## beta-Si3N4 (P63/m, hexagonal), Mg-P pair (Mg_Si–P_Si), charge 0, spin 1/2, about C1 symmetry, nucleus: Mg with 4 N at 1.92 to 2.00 Å, part of the defect, 2.0 Å from the atom with the most spin
DD-PBE0 on HSE06 geometries results
remark: the isotropic part lacks core polarization
isotropic ²⁵Mg hyperfine coupling a: 2.88 MHz
axial ²⁵Mg hyperfine coupling b (A∥ = a + 2b): -0.18 MHz

## Ni (Fm-3m), (3 -1 1) surface, unreconstructed, vicinal to (100)
RPBE on rescaled PBEsol geometries results
remark: not checked against measurements
work function: 4.47 eV